Calculations on Fe5AlS8 (P3m1) with DFT-r2SCAN yield a ρλ product of 50.5 10⁻¹⁶ Ω m², a ρλ along the best axis of 33.7 10⁻¹⁶ Ω m² and a transport spin polarisation P<sub>t</sub> (negative for minority spin) of 0.00 %. With DFT-r2SCAN, we obtain for SnBi<sub>2</sub>Sb<sub>2</sub> (P-3m1) a ρλ product of 55.1 10⁻¹⁶ Ω m², a ρλ along the best axis of 49.6 10⁻¹⁶ Ω m², a (ρλ)_max (worst axis) of 71.2 10⁻¹⁶ Ω m² and a transport spin polarisation P<sub>t</sub> (negative for minority spin) of 0.00 %. With DFT-r2SCAN, we obtain for L10 MnIr (P4/mmm) a ρλ product of 10.6 10⁻¹⁶ Ω m², a ρλ along the best axis of 9.2 10⁻¹⁶ Ω m², a (ρλ)_max (worst axis) of 15.5 10⁻¹⁶ Ω m² and a transport spin polarisation P<sub>t</sub> (negative for minority spin) of 0.00 %. With DFT-r2SCAN, we obtain for Ti10O13N3 (Cm) a ρλ product of 33.0 10⁻¹⁶ Ω m², a ρλ along the best axis of 14.7 10⁻¹⁶ Ω m², a (ρλ)_max (worst axis) of 191.7 10⁻¹⁶ Ω m² and a transport spin polarisation P<sub>t</sub> (negative for minority spin) of 0.00 %. With DFT-r2SCAN, we obtain for Co2AlSi2 (P-3m1) a ρλ product of 14.2 10⁻¹⁶ Ω m², a ρλ along the best axis of 12.0 10⁻¹⁶ Ω m², a (ρλ)_max (worst axis) of 22.0 10⁻¹⁶ Ω m² and a transport spin polarisation P<sub>t</sub> (negative for minority spin) of 0.00 %. Calculations on AuGe<sub>5</sub>Te<sub>4</sub> (R-3m) with DFT-r2SCAN yield a ρλ product of 18.1 10⁻¹⁶ Ω m², a ρλ along the best axis of 16.4 10⁻¹⁶ Ω m², a (ρλ)_max (worst axis) of 19.0 10⁻¹⁶ Ω m² and a transport spin polarisation P<sub>t</sub> (negative for minority spin) of 0.00 %. Calculations on HfBeSi (Pmmm) with DFT-r2SCAN yield a ρλ product of 39.9 10⁻¹⁶ Ω m², a ρλ along the best axis of 35.4 10⁻¹⁶ Ω m², a (ρλ)_max (worst axis) of 45.9 10⁻¹⁶ Ω m² and a transport spin polarisation P<sub>t</sub> (negative for minority spin) of 0.00 %. With DFT-r2SCAN, we obtain for DyFeB<sub>4</sub> (Cmmm) a ρλ product of 26.4 10⁻¹⁶ Ω m², a ρλ along the best axis of 21.1 10⁻¹⁶ Ω m², a (ρλ)_max (worst axis) of 39.9 10⁻¹⁶ Ω m² and a transport spin polarisation P<sub>t</sub> (negative for minority spin) of 42 %. Calculations on Mo<sub>10</sub>Re<sub>3</sub>Al (P4/mmm) with DFT-r2SCAN yield a ρλ product of 13.7 10⁻¹⁶ Ω m², a ρλ along the best axis of 11.0 10⁻¹⁶ Ω m², a (ρλ)_max (worst axis) of 27.5 10⁻¹⁶ Ω m² and a transport spin polarisation P<sub>t</sub> (negative for minority spin) of 0.00 %. Calculations on MgTa7O12 (R3) with DFT-PBEsol yield a ρλ product of 60.1 10⁻¹⁶ Ω m², a ρλ along the best axis of 46.1 10⁻¹⁶ Ω m², a (ρλ)_max (worst axis) of 153.6 10⁻¹⁶ Ω m² and a transport spin polarisation P<sub>t</sub> (negative for minority spin) of 0.00 %. Calculations on Ba<sub>4</sub>Bi<sub>3</sub>HgO<sub>12</sub> (R-3c) with r2SCAN+rVV10 yield a ρλ product of 60.6 10⁻¹⁶ Ω m², a ρλ along the best axis of 58.2 10⁻¹⁶ Ω m², a (ρλ)_max (worst axis) of 61.9 10⁻¹⁶ Ω m² and a transport spin polarisation P<sub>t</sub> (negative for minority spin) of 0.00 %. With DFT-r2SCAN, we obtain for ScZr<sub>5</sub>Be<sub>2</sub>B<sub>10</sub> (Amm2) a ρλ product of 17.1 10⁻¹⁶ Ω m², a ρλ along the best axis of 13.9 10⁻¹⁶ Ω m², a (ρλ)_max (worst axis) of 29.5 10⁻¹⁶ Ω m² and a transport spin polarisation P<sub>t</sub> (negative for minority spin) of 0.00 %.